Simulation summary

compound, space group, functional, formation energy [eV/atom]
trigonal Zr2O3Se, "P-3m1, trigonal", DFT (r2SCAN), -3.1
monoclinic YFe5PS3, "Pm, monoclinic", DFT (r2SCAN), -0.6
monoclinic Cs2SbCl6, "C2/m, monoclinic", DFT (r2SCAN), -1.6
rhombohedral Mn2FeSbO6, "R3, rhombohedral", DFT (r2SCAN), -1.8
tetragonal NaMgN, "P-42_1m, tetragonal", DFT (r2SCAN), -0.5
ZrTiGa, P63/mmc, DFT (r2SCAN), -0.5
SmZn9, P6/mmm, r²SCAN+rVV10, -0.1
TaCo2RhH, P4/mmm, DFT (r2SCAN), -0.2
cubic TiVCrAl, "F-43m, cubic", r²SCAN+rVV10, -0.3
orthorhombic URhB4, "Cmmm, orthorhombic", DFT (r2SCAN), -0.5
orthorhombic CoO2, "Ima2, orthorhombic", r²SCAN+U, -0.6
orthorhombic Rb2TlVO4, "Imm2, orthorhombic", DFT (r2SCAN), -2.1
rhombohedral Ca2Zn2P2Te, "R3m, rhombohedral", r²SCAN+rVV10, -1.0
tetragonal Cu3BrCl2, "I-4m2, tetragonal", r²SCAN+rVV10, -0.5
rhombohedral Ni3RhO6, "R3, rhombohedral", DFT (r2SCAN), -1.1
SrTaBO5, C2/c, hybrid DFT (HSE06), -2.8